Task: estimate the HSE06 result for Ag substituting for Pt in SrPtGa3 (I4mm) (1 in 5).
Answer: energy of substitution 1.8 eV

Q: What does SOGGA11 give for a Hf-for-Y substitution in cubic Laves phase YCo$_2$ (1 of 8 replaced)?
A: The energy of substitution is -0.3 eV.

Q: What does SevenNet-0 (machine-learned potential) give for a Nb-for-vanadium substitution (site 2 of 2) in monoclinic V$_3$Mo$_8$ (C2/m, #12) (1 of 9 replaced)?
A: The energy of substitution is 0.1 eV.

Q: What does HSE06 give for a Mg-for-Cd substitution in tetragonal CdAs$_2$ (cadmium diarsenide) (I4$_1$22, #98) (1 of 8 replaced) (remark: doubtful: it includes the strain energy of another functional's geometry)?
A: The energy of substitution is -0.8 eV.

Q: What does r²SCAN+rVV10 give for Mn substituting for Cd (next to 2 S, 1 Se and 1 Te) in Cd6S4SeTe (P1) (1 in 12)?
A: The energy of substitution is -0.4 eV.

Q: What does PBEsol give for a Mn-for-Cu substitution in tetragonal Ti$_3$Ru$_2$Cu (P4/mmm, #123) (1 of 4 replaced)?
A: The energy of substitution is -0.5 eV.

Q: What does r²SCAN+rVV10 give for a Mo-for-Ru substitution (8-fold site) in tetragonal V$_4$Ru$_3$Co (P4/mmm, #123) (1 of 12 replaced)?
A: The energy of substitution is -0.1 eV.

Q: What does LDA give for a Sb-for-Sn substitution (site 1 of 3) in monoclinic ordered Sn$_{0.3}$Ge$_{0.6}$Si$_{0.1}$ (Cm, #8) (1 of 9 replaced) (remark: doubtful: it includes the strain energy of another functional's geometry)?
A: The energy of substitution is 0.7 eV.

Q: What does PBEsol give for a Zn-for-Ge substitution (5-fold site) in high-temperature Ru$_2$Ge$_3$ (1 of 24 replaced)?
A: The energy of substitution is 1.6 eV.

Task: estimate the r2SCAN result for a Te-for-Se substitution in orthorhombic Cu$_2$CdSnS$_2$Se$_2$ (Fmm2, #42) (1 of 8 replaced).
Answer: energy of substitution 0.6 eV

Q: What does r2SCAN give for a Br-for-Cl substitution in trigonal Na$_3$CrCl$_6$ (P$\bar{3}$1c, #163) (1 of 24 replaced)?
A: The energy of substitution is 0.5 eV.

Task: estimate the HSE06 result for As substituting for N (next to 2 Si and 2 Sn) in Sn3GeSi2N8 (R3m) (1 in 16).
Answer: energy of substitution 3.2 eV

Task: estimate the PET-OMat-S+D3(BJ) (machine-learned potential) result for a Co-for-Ga substitution in rhombohedral GaS (gallium(II) sulfide) (R$\bar{3}$m, #166) (1 of 14 replaced).
Answer: energy of substitution 1.9 eV

Q: What does HSE06 give for Zr_Nb in Ge2 Nb1 Sb2 V1 (P4mm, no. 99) (1 in 4) (remark: doubtful: it includes the strain energy of another functional's geometry)?
A: The energy of substitution is -0.5 eV.

Task: estimate the r2SCAN result for a Si-for-P substitution in monoclinic ordered InP$_{0.25}$As$_{0.75}$ (Pm, #6) (1 of 4 replaced) (remark: doubtful).
Answer: energy of substitution 1.7 eV

Q: What does HSE06 give for an In-for-Cd substitution (site 1 of 3) in trigonal MgCd$_3$Hg$_2$Te$_6$ (P3m1, #156) (1 of 9 replaced) (remark: doubtful)?
A: The energy of substitution is 1.2 eV.

Q: What does SevenNet-0 (machine-learned potential) give for a Eu-for-La substitution in rhombohedral BaLa$_2$RuO$_6$ (R$\bar{3}$, #148) (1 of 8 replaced)?
A: The energy of substitution is 1.3 eV.

Q: What does r2SCAN give for a S-for-O substitution (site 2 of 2) in nine-layer rhombohedral barium ruthenate (1 of 18 replaced)?
A: The energy of substitution is 2.4 eV.

Task: estimate the MACE-MPA-0 (machine-learned potential) result for a Ga-for-Si substitution (next to 3 Co, 3 Mo, 1 Ru and 3 Si) in trigonal Mo$_3$RuCo$_2$Si$_3$ (P3m1, #156) (1 of 12 replaced).
Answer: energy of substitution 0.5 eV

Q: What does PBEsol give for a Fe-for-vanadium substitution (site 2 of 2) in hexagonal V$_4$AuC$_2$S (P$\bar{6}$m2, #187) (1 of 16 replaced)?
A: The energy of substitution is 1.4 eV.

Task: estimate the PET-MAD-S 1.6+D3(BJ) (machine-learned potential) result for a N-for-C substitution (next to 4 Si) in orthorhombic TiSi$_4$C$_5$ (Imm2, #44) (1 of 25 replaced).
Answer: energy of substitution -1.6 eV

Q: What does PBEsol give for Pb substituting for Mg in Mg2C3 (Pnnm) (1 in 16)?
A: The energy of substitution is 3.3 eV.

Q: What does PET-OMat-S (machine-learned potential) give for a Cd-for-Mg substitution in trigonal MgLaPt$_2$Al$_2$ (P$\bar{3}$m1, #164) (1 of 6 replaced)?
A: The energy of substitution is 0.7 eV.

Q: What does r2SCAN give for As substituting for Nb in KNbO3 (Pm) (1 in 6)?
A: The energy of substitution is 7.0 eV.